Crystal & Space group & Case & Theory & Result \\
\hline
Sn4Mn4La3 & No. 71 & u: 6.0, j: 0.45, double counting: fixed, bands: r2scan, kelvin: 600 & r2SCAN+DMFT at 600 K with U = 6 eV, J = 0.45 eV and a fixed double counting, paramagnetic, with an assumed rate for phonons & paramagnet's resistivity at 600 K by DMFT 284 μΩ cm; paramagnet's Seebeck coefficient at 600 K by DMFT -13.3 μV/K \\
PtPrSb & No. 186 & - & r²SCAN & volume 24.8 Å³ per atom \\
Nb3SBr4Cl3 & No. 156 & carriers: electrons & PBEsol, with the gap widened to HSE06's & electronic permittivity with the gap widened to HSE06's 5.7; static permittivity with the gap widened to HSE06's 7.3 \\
Ta4GeC2 & No. 63 & - & r²SCAN & shear modulus 105 GPa; Young's modulus 278 GPa \\